PBEsol run on ErTlS2 [R-3m] finished: lattice constant a = 3.955 Å, lattice parameter c = 21.72 Å, density = 7.379 g/cm³, mean nearest-neighbour (NN) spacing = 2.817 Å; vs measured: a = 4.02, c = 22.47 Å (alpha-NaFeO2 type), density = 6.9 g/cm³ (alpha-NaFeO2 type)